Within r²SCAN+U, trigonal Ti2TcO6 (space group P-31m, #162) is found to have a density of 5.15 g/cm³ and an energy above competing phases of 62 meV/atom.
Within r²SCAN, hexagonal Li2MnN (space group P6/mmm, #191) is found to have a density of 3.06 g/cm³, an energy above competing phases of -3 meV/atom, a cohesive energy of 3.30 eV/atom and a states at Fermi level of 0.14 per eV per atom.
Within GGA-PBE, tetragonal K2SrP4O12 (space group I-4, #82) is found to have a density of 2.67 g/cm³, an energy above competing phases of -9 meV/atom and a cohesive energy of 5.27 eV/atom. When it is measured, the density is 2.838 g/cm³ (tetragonal, X-ray diffraction).
rhombohedral CrMoCl6 (space group R3, #146) was studied in r²SCAN+rVV10, where its density equals 3.23 g/cm³, its energy above competing phases equals 8 meV/atom and its cohesive energy equals 3.62 eV/atom.
Within r²SCAN, orthorhombic Sc2PtSn (space group Pmn21, #31) is found to have a density of 7.96 g/cm³, an energy above competing phases of 58 meV/atom, a cohesive energy of 5.24 eV/atom and a states at Fermi level of 0.21 per eV per atom.
triclinic CsPbO(CO3) (space group P1, #1) was studied in r²SCAN, where its density equals 5.70 g/cm³, its energy above competing phases equals 57 meV/atom and its cohesive energy equals 4.71 eV/atom.
Within r²SCAN, tetragonal Th2AlH4 (space group I4/mcm, #140) is found to have a density of 8.66 g/cm³, an energy above competing phases of 39 meV/atom, a cohesive energy of 4.05 eV/atom and a states at Fermi level of 0.21 per eV per atom.
tetragonal TlNi2Se2 (space group I4/mmm, #139) was studied in r²SCAN+rVV10, where its density equals 8.09 g/cm³, its energy above competing phases equals 40 meV/atom, its cohesive energy equals 3.82 eV/atom and its states at Fermi level equals 0.50 per eV per atom.